According to PBEsol, the band of the twist of CH2 bonded to two C (mixed with the rock of CH3 bonded to C; bend of CH bonded to two C and Ru; one mode per cell) at the reacting site before the step O-H* + O-Ru(EtCp)* → (O)2Ru* + EtCpH (earlier: Ru(EtCp)(dmpd) binds at O-H and loses dmpd as Hdmpd; dmpd = 2,4-dimethylpentadienyl) on amorphous SiO2 with 4.1 OH per nm² (1.5 nm² cell) (remark: not checked against measurements; one small patch, and a learned potential made the glass) has an infrared intensity (per cell, field normal to the surface) of 0.2 km/mol.